Computed values

r2SCAN+rVV10 predicts that tetragonal BaWO₄ (101) grown on orthorhombic Y₃GaO₆ (110) has a work of separation of 1.13 J/m², a shortest distance across of 2.27 Å and an interface dipole of -0.68 eV.
HSE06 with spin–orbit coupling predicts that In0.0625Ga0.9375As/Al0.8125Ga0.1875As on GaAs(001) has an electron barrier from the first layer into the second of 0.276 eV, a hole barrier from the first layer into the second of 0.500 eV, a calculated first layer's gap of 1.191 eV and a calculated second layer's gap of 1.967 eV.
hybrid DFT (HSE06) predicts that As_Si at the NiSi(001)/Si(001) interface (1.12×10¹⁴ atoms/cm²) (remark: an idealized interface; the same calculation in r2SCAN failed its lab check) has a shift of the electron barrier (doped less clean) of -0.15 eV.
DFT (r2SCAN) gives TiC on AlGaAs2(110) an interface energy of 0.42 J/m².
r2SCAN with HSE06 band edges predicts that AuLu on amorphous SiO2 (remark: a learned potential made the glass; doubtful) has a hole barrier of 5.604 eV.
DFT (r2SCAN) gives NbPd3 on AlN(000-1) an interface energy of 1.98 J/m².
r2SCAN+rVV10 predicts that NiAl (110) on top of MgF₂ (101) (remark: this method failed a lab check: a work of adhesion's change between two substrates) has a work of separation of 0.50 J/m², a work of adhesion (at most twice the metal's surface energy) of 0.50 J/m² and a contact angle of 139 degrees.
r2SCAN with HSE06 band edges predicts that the PbSi₃/HfO₂ interface (remark: a learned potential made the glass; doubtful) has a hole barrier of 3.896 eV.